DFT results

Calculations on YNbCoAu (space group Amm2, orthorhombic) (at 6 GPa) with LDA (VWN) yield an average Fermi velocity of 3.377 10⁵ m/s.
With PBEsol, we obtain for Heusler MnCo2Sb (space group Fm-3m, cubic) an average Fermi velocity of 3.556 10⁵ m/s and a maximum atom-resolved spin moment of 3.312 Bohr magnetons.
Calculations on B11 TiAg with PBEsol (remark: doubtful) yield an average Fermi velocity of 3.611 10⁵ m/s.
Calculations on AgIn2N (space group P4/mmm, tetragonal) with LAK (remark: doubtful) yield an average Fermi velocity of 4.628 10⁵ m/s.